DFT results

[r2SCAN on HSE06 geometries] hexagonal BN, pair made of an interstitial H atom and a N vacancy, at the measured lattice, charge -1, spin 1/2, about Cs symmetry, nucleus: B with 3 N at 1.42 to 1.46 Å, 2.62 Å from the atom with the most spin, mean of 2 alike (remark: in a test radical the isotropic part was over 25% off the all-electron value): isotropic hyperfine parameter a for ¹¹B = 2.91 MHz, b(¹¹B) (A∥ = a + 2b) = 1.23 MHz
[PBEsol on HSE06 geometries] 4H-SiC (P63mc), B on C's site, 4H polytype, charge 0, spin 1/2, on the quasi-cubic site of C, about C1 symmetry, nucleus: B with 4 Si at 1.92 to 1.99 Å, part of the defect and with the most spin: isotropic hyperfine parameter a for ¹¹B = 7.91 MHz, b(¹¹B) (A∥ = a + 2b) = 16.5 MHz, e²qQ/h for ¹¹B = 1.44 MHz, Voronoi atomic spin population ρ = 0.237 electrons
[DD-PBE0 on HSE06 geometries] low quartz (SiO2), pair made of a N atom occupying an O lattice site and a B atom occupying a Si lattice site, charge +1, spin 1/2, about C1 symmetry, nucleus: B with 2 O at 1.32 to 1.33 Å and 1 N at 1.54 Å, part of the defect, 1.54 Å from the atom with the most spin: isotropic hyperfine parameter a for ¹¹B = -24.0 MHz, b(¹¹B) (A∥ = a + 2b) = 2.80 MHz, e²qQ/h for ¹¹B = 3.65 MHz, Voronoi atomic spin population ρ = -0.007 electrons